First-principles data

Task: estimate the Boltzmann equation in r2SCAN+rVV10, with Hg's mass set to 65.4 result for HgZn2Te3 (Imm2) (temperature: 300, mass of: Hg, mass: 65.4).
Answer: relative coherence contribution to the lattice thermal conductivity at 300 K (BTE, r2SCAN, one element's mass changed) 2.72 %, four-phonon scattering fraction for heat-carrying modes at 300 K from the Boltzmann transport equation with r2SCAN and an altered atomic mass for one element 32.5 %, mean free path above which phonons carry half of the heat at 300 K (Boltzmann transport equation, r²SCAN, altered mass for one element) 69.7 nm, κL along a at 300 K (BTE, r2SCAN, one element's mass modified) 3.81 W/(m·K), b-axis lattice thermal conductivity at 300 K (BTE, r2SCAN) with the atomic mass of one element changed 4.12 W/(m·K) and κL along c at 300 K (r2SCAN BTE, mass of one atomic species changed) 3.76 W/(m·K)

Q: What does Boltzmann equation in r2SCAN+rVV10, with Mg's mass set to 200.6 give for ordered Mg0.5Hg0.5Te (I-42d) (temperature: 300, mass of: Mg, mass: 200.6)?
A: The relative coherence contribution to the lattice thermal conductivity at 300 K (BTE, r2SCAN, one element's mass changed) is 9.00 %, the four-phonon scattering fraction for heat-carrying modes at 300 K from the Boltzmann transport equation with r2SCAN and an altered atomic mass for one element is 39.0 %, the mean free path above which phonons carry half of the heat at 300 K (Boltzmann transport equation, r²SCAN, altered mass for one element) is 21.7 nm, the κL along a at 300 K (BTE, r2SCAN, one element's mass modified) is 0.91 W/(m·K), the b-axis lattice thermal conductivity at 300 K (BTE, r2SCAN) with the atomic mass of one element changed is 0.91 W/(m·K) and the κL along c at 300 K (r2SCAN BTE, mass of one atomic species changed) is 0.96 W/(m·K).

Q: What does Boltzmann equation in r2SCAN+rVV10, with Mg's mass set to 112.4 give for Mg3Te2Se (Cc) (temperature: 300, mass of: Mg, mass: 112.4)?
A: The relative coherence contribution to the lattice thermal conductivity at 300 K (BTE, r2SCAN, one element's mass changed) is 2.44 %, the four-phonon scattering fraction for heat-carrying modes at 300 K from the Boltzmann transport equation with r2SCAN and an altered atomic mass for one element is 13.6 %, the mean free path above which phonons carry half of the heat at 300 K (Boltzmann transport equation, r²SCAN, altered mass for one element) is 117.2 nm, the κL along a at 300 K (BTE, r2SCAN, one element's mass modified) is 6.10 W/(m·K), the b-axis lattice thermal conductivity at 300 K (BTE, r2SCAN) with the atomic mass of one element changed is 5.45 W/(m·K) and the κL along c at 300 K (r2SCAN BTE, mass of one atomic species changed) is 5.98 W/(m·K).

Q: What does Boltzmann equation in r2SCAN, with Be's mass set to 111 give for BeCdGe2P4 (I-4) (temperature: 300, mass of: Be, mass: 111.0)?
A: The relative coherence contribution to the lattice thermal conductivity at 300 K (BTE, r2SCAN, one element's mass changed) is 0.36 %, the four-phonon scattering fraction for heat-carrying modes at 300 K from the Boltzmann transport equation with r2SCAN and an altered atomic mass for one element is 7.4 %, the mean free path above which phonons carry half of the heat at 300 K (Boltzmann transport equation, r²SCAN, altered mass for one element) is 247.8 nm, the κL along a at 300 K (BTE, r2SCAN, one element's mass modified) is 19.28 W/(m·K), the b-axis lattice thermal conductivity at 300 K (BTE, r2SCAN) with the atomic mass of one element changed is 19.28 W/(m·K) and the κL along c at 300 K (r2SCAN BTE, mass of one atomic species changed) is 17.53 W/(m·K).

Task: estimate the Boltzmann equation in r2SCAN, with Sc's mass set to 114.8 result for Y3ScS6 (R3) (temperature: 300, mass of: Sc, mass: 114.8).
Answer: relative coherence contribution to the lattice thermal conductivity at 300 K (BTE, r2SCAN, one element's mass changed) 4.00 %, four-phonon scattering fraction for heat-carrying modes at 300 K from the Boltzmann transport equation with r2SCAN and an altered atomic mass for one element 5.0 %, mean free path above which phonons carry half of the heat at 300 K (Boltzmann transport equation, r²SCAN, altered mass for one element) 64.1 nm, κL along a at 300 K (BTE, r2SCAN, one element's mass modified) 4.30 W/(m·K), b-axis lattice thermal conductivity at 300 K (BTE, r2SCAN) with the atomic mass of one element changed 4.30 W/(m·K) and κL along c at 300 K (r2SCAN BTE, mass of one atomic species changed) 5.13 W/(m·K)

Q: What does Boltzmann equation in r2SCAN+rVV10, with S's mass set to 127.6 give for monoclinic Cu2SiS3 (temperature: 300, mass of: S, mass: 127.6)?
A: The relative coherence contribution to the lattice thermal conductivity at 300 K (BTE, r2SCAN, one element's mass changed) is 2.93 %, the four-phonon scattering fraction for heat-carrying modes at 300 K from the Boltzmann transport equation with r2SCAN and an altered atomic mass for one element is 12.3 %, the mean free path above which phonons carry half of the heat at 300 K (Boltzmann transport equation, r²SCAN, altered mass for one element) is 128.4 nm, the κL along a at 300 K (BTE, r2SCAN, one element's mass modified) is 5.08 W/(m·K), the b-axis lattice thermal conductivity at 300 K (BTE, r2SCAN) with the atomic mass of one element changed is 4.55 W/(m·K) and the κL along c at 300 K (r2SCAN BTE, mass of one atomic species changed) is 5.29 W/(m·K).

Q: What does Boltzmann equation in r2SCAN, with Sr's mass set to 40.1 give for double perovskite Sr2CaTeO6 (temperature: 300, mass of: Sr, mass: 40.1)?
A: The relative coherence contribution to the lattice thermal conductivity at 300 K (BTE, r2SCAN, one element's mass changed) is 12.27 %, the four-phonon scattering fraction for heat-carrying modes at 300 K from the Boltzmann transport equation with r2SCAN and an altered atomic mass for one element is 11.4 %, the mean free path above which phonons carry half of the heat at 300 K (Boltzmann transport equation, r²SCAN, altered mass for one element) is 26.7 nm, the κL along a at 300 K (BTE, r2SCAN, one element's mass modified) is 3.37 W/(m·K), the b-axis lattice thermal conductivity at 300 K (BTE, r2SCAN) with the atomic mass of one element changed is 3.26 W/(m·K) and the κL along c at 300 K (r2SCAN BTE, mass of one atomic species changed) is 3.57 W/(m·K).

Q: What does Boltzmann equation in r2SCAN+rVV10, with Te's mass set to 72.6 give for Ga2GeTe (I-42d) (temperature: 300, mass of: Te, mass: 72.6)?
A: The relative coherence contribution to the lattice thermal conductivity at 300 K (BTE, r2SCAN, one element's mass changed) is 1.52 %, the four-phonon scattering fraction for heat-carrying modes at 300 K from the Boltzmann transport equation with r2SCAN and an altered atomic mass for one element is 10.9 %, the mean free path above which phonons carry half of the heat at 300 K (Boltzmann transport equation, r²SCAN, altered mass for one element) is 117.5 nm, the κL along a at 300 K (BTE, r2SCAN, one element's mass modified) is 11.57 W/(m·K), the b-axis lattice thermal conductivity at 300 K (BTE, r2SCAN) with the atomic mass of one element changed is 11.57 W/(m·K) and the κL along c at 300 K (r2SCAN BTE, mass of one atomic species changed) is 10.54 W/(m·K).

Task: estimate the Boltzmann equation in r2SCAN, with Hg's mass set to 112.4 result for HgGeN2 (Pna21) (temperature: 300, mass of: Hg, mass: 112.4).
Answer: relative coherence contribution to the lattice thermal conductivity at 300 K (BTE, r2SCAN, one element's mass changed) 2.83 %, four-phonon scattering fraction for heat-carrying modes at 300 K from the Boltzmann transport equation with r2SCAN and an altered atomic mass for one element 15.2 %, mean free path above which phonons carry half of the heat at 300 K (Boltzmann transport equation, r²SCAN, altered mass for one element) 95.9 nm, κL along a at 300 K (BTE, r2SCAN, one element's mass modified) 5.15 W/(m·K), b-axis lattice thermal conductivity at 300 K (BTE, r2SCAN) with the atomic mass of one element changed 5.79 W/(m·K) and κL along c at 300 K (r2SCAN BTE, mass of one atomic species changed) 5.64 W/(m·K)

Task: estimate the Boltzmann equation in r2SCAN, with Ag's mass set to 63.5 result for Ag2ZnSiTe4 (I-4) (temperature: 300, mass of: Ag, mass: 63.5).
Answer: relative coherence contribution to the lattice thermal conductivity at 300 K (BTE, r2SCAN, one element's mass changed) 6.07 %, four-phonon scattering fraction for heat-carrying modes at 300 K from the Boltzmann transport equation with r2SCAN and an altered atomic mass for one element 23.4 %, mean free path above which phonons carry half of the heat at 300 K (Boltzmann transport equation, r²SCAN, altered mass for one element) 49.3 nm, κL along a at 300 K (BTE, r2SCAN, one element's mass modified) 1.68 W/(m·K), b-axis lattice thermal conductivity at 300 K (BTE, r2SCAN) with the atomic mass of one element changed 1.68 W/(m·K) and κL along c at 300 K (r2SCAN BTE, mass of one atomic species changed) 1.59 W/(m·K)

Task: estimate the Boltzmann equation in r2SCAN, with Te's mass set to 32.1 result for ordered CdTe0.2S0.8 (I-4m2) (temperature: 300, mass of: Te, mass: 32.1).
Answer: relative coherence contribution to the lattice thermal conductivity at 300 K (BTE, r2SCAN, one element's mass changed) 2.46 %, four-phonon scattering fraction for heat-carrying modes at 300 K from the Boltzmann transport equation with r2SCAN and an altered atomic mass for one element 33.3 %, mean free path above which phonons carry half of the heat at 300 K (Boltzmann transport equation, r²SCAN, altered mass for one element) 76.3 nm, κL along a at 300 K (BTE, r2SCAN, one element's mass modified) 6.69 W/(m·K), b-axis lattice thermal conductivity at 300 K (BTE, r2SCAN) with the atomic mass of one element changed 6.69 W/(m·K) and κL along c at 300 K (r2SCAN BTE, mass of one atomic species changed) 4.77 W/(m·K)

Task: estimate the Boltzmann equation in r2SCAN, with Pb's mass set to 118.7 result for Zn2PbSiAs4 (I-4) (temperature: 300, mass of: Pb, mass: 118.7).
Answer: relative coherence contribution to the lattice thermal conductivity at 300 K (BTE, r2SCAN, one element's mass changed) 0.78 %, four-phonon scattering fraction for heat-carrying modes at 300 K from the Boltzmann transport equation with r2SCAN and an altered atomic mass for one element 9.3 %, mean free path above which phonons carry half of the heat at 300 K (Boltzmann transport equation, r²SCAN, altered mass for one element) 174.7 nm, κL along a at 300 K (BTE, r2SCAN, one element's mass modified) 11.44 W/(m·K), b-axis lattice thermal conductivity at 300 K (BTE, r2SCAN) with the atomic mass of one element changed 11.44 W/(m·K) and κL along c at 300 K (r2SCAN BTE, mass of one atomic species changed) 10.68 W/(m·K)

Task: estimate the Boltzmann equation in r2SCAN, with Mg's mass set to 65.4 result for ordered Mg0.25Zn0.75Se (P-43m) (temperature: 300, mass of: Mg, mass: 65.4).
Answer: relative coherence contribution to the lattice thermal conductivity at 300 K (BTE, r2SCAN, one element's mass changed) 2.03 %, four-phonon scattering fraction for heat-carrying modes at 300 K from the Boltzmann transport equation with r2SCAN and an altered atomic mass for one element 14.8 %, mean free path above which phonons carry half of the heat at 300 K (Boltzmann transport equation, r²SCAN, altered mass for one element) 103.9 nm, κL along a at 300 K (BTE, r2SCAN, one element's mass modified) 13.56 W/(m·K), b-axis lattice thermal conductivity at 300 K (BTE, r2SCAN) with the atomic mass of one element changed 13.56 W/(m·K) and κL along c at 300 K (r2SCAN BTE, mass of one atomic species changed) 13.56 W/(m·K)

Q: What does Boltzmann equation in r2SCAN, with Na's mass set to 107.9 give for sodium zinc orthosilicate (Pc) (temperature: 300, mass of: Na, mass: 107.9)?
A: The relative coherence contribution to the lattice thermal conductivity at 300 K (BTE, r2SCAN, one element's mass changed) is 6.24 %, the four-phonon scattering fraction for heat-carrying modes at 300 K from the Boltzmann transport equation with r2SCAN and an altered atomic mass for one element is 13.5 %, the mean free path above which phonons carry half of the heat at 300 K (Boltzmann transport equation, r²SCAN, altered mass for one element) is 75.9 nm, the κL along a at 300 K (BTE, r2SCAN, one element's mass modified) is 3.34 W/(m·K), the b-axis lattice thermal conductivity at 300 K (BTE, r2SCAN) with the atomic mass of one element changed is 2.75 W/(m·K) and the κL along c at 300 K (r2SCAN BTE, mass of one atomic species changed) is 4.13 W/(m·K).

Task: estimate the Boltzmann equation in r2SCAN+rVV10, with Ag's mass set to 63.5 result for AgInSnSe4 (I-4) (temperature: 300, grain: 20, mass of: Ag, mass: 63.5).
Answer: relative coherence contribution to the lattice thermal conductivity at 300 K (BTE, r2SCAN, one element's mass changed) 2.92 %, four-phonon scattering fraction for heat-carrying modes at 300 K from the Boltzmann transport equation with r2SCAN and an altered atomic mass for one element 20.5 %, mean free path above which phonons carry half of the heat at 300 K (Boltzmann transport equation, r²SCAN, altered mass for one element) 49.2 nm, κL along a at 300 K (BTE, r2SCAN, one element's mass modified) 1.75 W/(m·K), b-axis lattice thermal conductivity at 300 K (BTE, r2SCAN) with the atomic mass of one element changed 1.75 W/(m·K) and κL along c at 300 K (r2SCAN BTE, mass of one atomic species changed) 2.52 W/(m·K)

Q: What does Boltzmann equation in r2SCAN+rVV10, with Al's mass set to 69.7 give for ordered AlSb0.5As0.5 (I-42d) (temperature: 300, mass of: Al, mass: 69.7)?
A: The relative coherence contribution to the lattice thermal conductivity at 300 K (BTE, r2SCAN, one element's mass changed) is 0.87 %, the four-phonon scattering fraction for heat-carrying modes at 300 K from the Boltzmann transport equation with r2SCAN and an altered atomic mass for one element is 8.9 %, the mean free path above which phonons carry half of the heat at 300 K (Boltzmann transport equation, r²SCAN, altered mass for one element) is 263.4 nm, the κL along a at 300 K (BTE, r2SCAN, one element's mass modified) is 26.06 W/(m·K), the b-axis lattice thermal conductivity at 300 K (BTE, r2SCAN) with the atomic mass of one element changed is 26.06 W/(m·K) and the κL along c at 300 K (r2SCAN BTE, mass of one atomic species changed) is 23.85 W/(m·K).

Q: What does Boltzmann equation in r2SCAN+rVV10, with Li's mass set to 108 give for Li2MgSiS4 (Pmn21) (temperature: 300, mass of: Li, mass: 108.0)?
A: The relative coherence contribution to the lattice thermal conductivity at 300 K (BTE, r2SCAN, one element's mass changed) is 3.36 %, the four-phonon scattering fraction for heat-carrying modes at 300 K from the Boltzmann transport equation with r2SCAN and an altered atomic mass for one element is 10.5 %, the mean free path above which phonons carry half of the heat at 300 K (Boltzmann transport equation, r²SCAN, altered mass for one element) is 110.5 nm, the κL along a at 300 K (BTE, r2SCAN, one element's mass modified) is 4.87 W/(m·K), the b-axis lattice thermal conductivity at 300 K (BTE, r2SCAN) with the atomic mass of one element changed is 3.18 W/(m·K) and the κL along c at 300 K (r2SCAN BTE, mass of one atomic species changed) is 4.43 W/(m·K).

Task: estimate the Boltzmann equation in r2SCAN+rVV10, with Se's mass set to 127.6 result for BiGa2Se4 (P4/nnc) (temperature: 300, grain: 20, mass of: Se, mass: 127.6).
Answer: relative coherence contribution to the lattice thermal conductivity at 300 K (BTE, r2SCAN, one element's mass changed) 4.89 %, four-phonon scattering fraction for heat-carrying modes at 300 K from the Boltzmann transport equation with r2SCAN and an altered atomic mass for one element 7.0 %, mean free path above which phonons carry half of the heat at 300 K (Boltzmann transport equation, r²SCAN, altered mass for one element) 57.5 nm, κL along a at 300 K (BTE, r2SCAN, one element's mass modified) 1.94 W/(m·K), b-axis lattice thermal conductivity at 300 K (BTE, r2SCAN) with the atomic mass of one element changed 1.94 W/(m·K) and κL along c at 300 K (r2SCAN BTE, mass of one atomic species changed) 4.10 W/(m·K)

Q: What does Boltzmann equation in r2SCAN, with Ca's mass set to 87.6 give for CaMg3SiN4 (I41/a) (temperature: 300, mass of: Ca, mass: 87.6)?
A: The relative coherence contribution to the lattice thermal conductivity at 300 K (BTE, r2SCAN, one element's mass changed) is 25.28 %, the four-phonon scattering fraction for heat-carrying modes at 300 K from the Boltzmann transport equation with r2SCAN and an altered atomic mass for one element is 7.1 %, the mean free path above which phonons carry half of the heat at 300 K (Boltzmann transport equation, r²SCAN, altered mass for one element) is 50.3 nm, the κL along a at 300 K (BTE, r2SCAN, one element's mass modified) is 3.70 W/(m·K), the b-axis lattice thermal conductivity at 300 K (BTE, r2SCAN) with the atomic mass of one element changed is 3.70 W/(m·K) and the κL along c at 300 K (r2SCAN BTE, mass of one atomic species changed) is 3.60 W/(m·K).

Q: What does Boltzmann equation in r2SCAN, with Sc's mass set to 88.9 give for zircon-type scandium vanadate (I41/amd) (temperature: 300, mass of: Sc, mass: 88.9)?
A: The relative coherence contribution to the lattice thermal conductivity at 300 K (BTE, r2SCAN, one element's mass changed) is 18.39 %, the four-phonon scattering fraction for heat-carrying modes at 300 K from the Boltzmann transport equation with r2SCAN and an altered atomic mass for one element is 14.0 %, the mean free path above which phonons carry half of the heat at 300 K (Boltzmann transport equation, r²SCAN, altered mass for one element) is 3.0 nm, the κL along a at 300 K (BTE, r2SCAN, one element's mass modified) is 3.28 W/(m·K), the b-axis lattice thermal conductivity at 300 K (BTE, r2SCAN) with the atomic mass of one element changed is 3.28 W/(m·K) and the κL along c at 300 K (r2SCAN BTE, mass of one atomic species changed) is 3.22 W/(m·K).

Task: estimate the Boltzmann equation in r2SCAN, with Te's mass set to 45 result for scandium tellurate (P321) (temperature: 300, mass of: Te, mass: 45.0).
Answer: relative coherence contribution to the lattice thermal conductivity at 300 K (BTE, r2SCAN, one element's mass changed) 8.14 %, four-phonon scattering fraction for heat-carrying modes at 300 K from the Boltzmann transport equation with r2SCAN and an altered atomic mass for one element 2.4 %, mean free path above which phonons carry half of the heat at 300 K (Boltzmann transport equation, r²SCAN, altered mass for one element) 55.9 nm, κL along a at 300 K (BTE, r2SCAN, one element's mass modified) 7.30 W/(m·K), b-axis lattice thermal conductivity at 300 K (BTE, r2SCAN) with the atomic mass of one element changed 7.30 W/(m·K) and κL along c at 300 K (r2SCAN BTE, mass of one atomic species changed) 8.01 W/(m·K)

Q: What does Boltzmann equation in r2SCAN+rVV10, with Se's mass set to 127.6 give for Cd2TeSe (P-4m2) (temperature: 300, mass of: Se, mass: 127.6)?
A: The relative coherence contribution to the lattice thermal conductivity at 300 K (BTE, r2SCAN, one element's mass changed) is 1.89 %, the four-phonon scattering fraction for heat-carrying modes at 300 K from the Boltzmann transport equation with r2SCAN and an altered atomic mass for one element is 33.6 %, the mean free path above which phonons carry half of the heat at 300 K (Boltzmann transport equation, r²SCAN, altered mass for one element) is 71.4 nm, the κL along a at 300 K (BTE, r2SCAN, one element's mass modified) is 3.74 W/(m·K), the b-axis lattice thermal conductivity at 300 K (BTE, r2SCAN) with the atomic mass of one element changed is 3.74 W/(m·K) and the κL along c at 300 K (r2SCAN BTE, mass of one atomic species changed) is 3.45 W/(m·K).

Task: estimate the Boltzmann equation in r2SCAN, with Cu's mass set to 107.9 result for chalcopyrite copper gallium sulfide (temperature: 300, mass of: Cu, mass: 107.9).
Answer: relative coherence contribution to the lattice thermal conductivity at 300 K (BTE, r2SCAN, one element's mass changed) 1.50 %, four-phonon scattering fraction for heat-carrying modes at 300 K from the Boltzmann transport equation with r2SCAN and an altered atomic mass for one element 15.6 %, mean free path above which phonons carry half of the heat at 300 K (Boltzmann transport equation, r²SCAN, altered mass for one element) 177.6 nm, κL along a at 300 K (BTE, r2SCAN, one element's mass modified) 6.60 W/(m·K), b-axis lattice thermal conductivity at 300 K (BTE, r2SCAN) with the atomic mass of one element changed 6.60 W/(m·K) and κL along c at 300 K (r2SCAN BTE, mass of one atomic species changed) 7.31 W/(m·K)

Task: estimate the Boltzmann equation in r2SCAN, with Te's mass set to 32 result for Cu2ZrTe2Se (C2/m) (temperature: 300, mass of: Te, mass: 32.0).
Answer: relative coherence contribution to the lattice thermal conductivity at 300 K (BTE, r2SCAN, one element's mass changed) 2.99 %, four-phonon scattering fraction for heat-carrying modes at 300 K from the Boltzmann transport equation with r2SCAN and an altered atomic mass for one element 10.4 %, mean free path above which phonons carry half of the heat at 300 K (Boltzmann transport equation, r²SCAN, altered mass for one element) 57.6 nm, κL along a at 300 K (BTE, r2SCAN, one element's mass modified) 2.51 W/(m·K), b-axis lattice thermal conductivity at 300 K (BTE, r2SCAN) with the atomic mass of one element changed 4.99 W/(m·K) and κL along c at 300 K (r2SCAN BTE, mass of one atomic species changed) 1.78 W/(m·K)

Task: estimate the Boltzmann equation in r2SCAN, with S's mass set to 79 result for changchengite (BiIrS) (temperature: 300, mass of: S, mass: 79.0).
Answer: relative coherence contribution to the lattice thermal conductivity at 300 K (BTE, r2SCAN, one element's mass changed) 0.81 %, four-phonon scattering fraction for heat-carrying modes at 300 K from the Boltzmann transport equation with r2SCAN and an altered atomic mass for one element 2.6 %, mean free path above which phonons carry half of the heat at 300 K (Boltzmann transport equation, r²SCAN, altered mass for one element) 101.6 nm, κL along a at 300 K (BTE, r2SCAN, one element's mass modified) 9.47 W/(m·K), b-axis lattice thermal conductivity at 300 K (BTE, r2SCAN) with the atomic mass of one element changed 9.47 W/(m·K) and κL along c at 300 K (r2SCAN BTE, mass of one atomic species changed) 9.47 W/(m·K)

Task: estimate the Boltzmann equation in r2SCAN+rVV10, with Hg's mass set to 112.4 result for CuHg2AlTe4 (I-4) (temperature: 300, mass of: Hg, mass: 112.4).
Answer: relative coherence contribution to the lattice thermal conductivity at 300 K (BTE, r2SCAN, one element's mass changed) 5.38 %, four-phonon scattering fraction for heat-carrying modes at 300 K from the Boltzmann transport equation with r2SCAN and an altered atomic mass for one element 28.4 %, mean free path above which phonons carry half of the heat at 300 K (Boltzmann transport equation, r²SCAN, altered mass for one element) 73.8 nm, κL along a at 300 K (BTE, r2SCAN, one element's mass modified) 1.66 W/(m·K), b-axis lattice thermal conductivity at 300 K (BTE, r2SCAN) with the atomic mass of one element changed 1.66 W/(m·K) and κL along c at 300 K (r2SCAN BTE, mass of one atomic species changed) 1.62 W/(m·K)

Q: What does Boltzmann equation in r2SCAN, with Hg's mass set to 89 give for ordered Hg0.5Cd0.25Zn0.25S (I-42m) (temperature: 300, mass of: Hg, mass: 89.0)?
A: The relative coherence contribution to the lattice thermal conductivity at 300 K (BTE, r2SCAN, one element's mass changed) is 9.64 %, the four-phonon scattering fraction for heat-carrying modes at 300 K from the Boltzmann transport equation with r2SCAN and an altered atomic mass for one element is 41.4 %, the mean free path above which phonons carry half of the heat at 300 K (Boltzmann transport equation, r²SCAN, altered mass for one element) is 13.9 nm, the κL along a at 300 K (BTE, r2SCAN, one element's mass modified) is 1.61 W/(m·K), the b-axis lattice thermal conductivity at 300 K (BTE, r2SCAN) with the atomic mass of one element changed is 1.61 W/(m·K) and the κL along c at 300 K (r2SCAN BTE, mass of one atomic species changed) is 1.30 W/(m·K).

Task: estimate the Boltzmann equation in r2SCAN+rVV10, with S's mass set to 79 result for Zn2GeS4 (I-42m) (temperature: 300, mass of: S, mass: 79.0).
Answer: relative coherence contribution to the lattice thermal conductivity at 300 K (BTE, r2SCAN, one element's mass changed) 0.86 %, four-phonon scattering fraction for heat-carrying modes at 300 K from the Boltzmann transport equation with r2SCAN and an altered atomic mass for one element 8.8 %, mean free path above which phonons carry half of the heat at 300 K (Boltzmann transport equation, r²SCAN, altered mass for one element) 96.4 nm, κL along a at 300 K (BTE, r2SCAN, one element's mass modified) 7.22 W/(m·K), b-axis lattice thermal conductivity at 300 K (BTE, r2SCAN) with the atomic mass of one element changed 7.22 W/(m·K) and κL along c at 300 K (r2SCAN BTE, mass of one atomic species changed) 12.65 W/(m·K)

Q: What does Boltzmann equation in r2SCAN, with Ag's mass set to 63.5 give for AgMg2GaSe4 (I-42m) (temperature: 300, mass of: Ag, mass: 63.5)?
A: The relative coherence contribution to the lattice thermal conductivity at 300 K (BTE, r2SCAN, one element's mass changed) is 3.37 %, the four-phonon scattering fraction for heat-carrying modes at 300 K from the Boltzmann transport equation with r2SCAN and an altered atomic mass for one element is 23.5 %, the mean free path above which phonons carry half of the heat at 300 K (Boltzmann transport equation, r²SCAN, altered mass for one element) is 62.3 nm, the κL along a at 300 K (BTE, r2SCAN, one element's mass modified) is 3.18 W/(m·K), the b-axis lattice thermal conductivity at 300 K (BTE, r2SCAN) with the atomic mass of one element changed is 3.18 W/(m·K) and the κL along c at 300 K (r2SCAN BTE, mass of one atomic species changed) is 3.21 W/(m·K).

Task: estimate the Boltzmann equation in r2SCAN+rVV10, with Cl's mass set to 126.9 result for tetragonal bismuth oxychloride (P4/nmm) (temperature: 300, mass of: Cl, mass: 126.9).
Answer: relative coherence contribution to the lattice thermal conductivity at 300 K (BTE, r2SCAN, one element's mass changed) 3.74 %, four-phonon scattering fraction for heat-carrying modes at 300 K from the Boltzmann transport equation with r2SCAN and an altered atomic mass for one element 15.5 %, mean free path above which phonons carry half of the heat at 300 K (Boltzmann transport equation, r²SCAN, altered mass for one element) 22.2 nm, κL along a at 300 K (BTE, r2SCAN, one element's mass modified) 5.29 W/(m·K), b-axis lattice thermal conductivity at 300 K (BTE, r2SCAN) with the atomic mass of one element changed 5.29 W/(m·K) and κL along c at 300 K (r2SCAN BTE, mass of one atomic species changed) 1.17 W/(m·K)

Q: What does Boltzmann equation in r2SCAN+rVV10, with Ga's mass set to 115 give for chalcopyrite copper gallium telluride (I-42d) (temperature: 300, mass of: Ga, mass: 115.0)?
A: The relative coherence contribution to the lattice thermal conductivity at 300 K (BTE, r2SCAN, one element's mass changed) is 1.36 %, the four-phonon scattering fraction for heat-carrying modes at 300 K from the Boltzmann transport equation with r2SCAN and an altered atomic mass for one element is 15.3 %, the mean free path above which phonons carry half of the heat at 300 K (Boltzmann transport equation, r²SCAN, altered mass for one element) is 174.6 nm, the κL along a at 300 K (BTE, r2SCAN, one element's mass modified) is 11.67 W/(m·K), the b-axis lattice thermal conductivity at 300 K (BTE, r2SCAN) with the atomic mass of one element changed is 11.67 W/(m·K) and the κL along c at 300 K (r2SCAN BTE, mass of one atomic species changed) is 12.08 W/(m·K).

Task: estimate the Boltzmann equation in r2SCAN, with Sc's mass set to 88.9 result for BiSc(PO4)2 (I-4m2) (temperature: 300, grain: 20, mass of: Sc, mass: 88.9).
Answer: relative coherence contribution to the lattice thermal conductivity at 300 K (BTE, r2SCAN, one element's mass changed) 11.73 %, four-phonon scattering fraction for heat-carrying modes at 300 K from the Boltzmann transport equation with r2SCAN and an altered atomic mass for one element 10.0 %, mean free path above which phonons carry half of the heat at 300 K (Boltzmann transport equation, r²SCAN, altered mass for one element) 9.0 nm, κL along a at 300 K (BTE, r2SCAN, one element's mass modified) 2.64 W/(m·K), b-axis lattice thermal conductivity at 300 K (BTE, r2SCAN) with the atomic mass of one element changed 2.64 W/(m·K) and κL along c at 300 K (r2SCAN BTE, mass of one atomic species changed) 3.88 W/(m·K)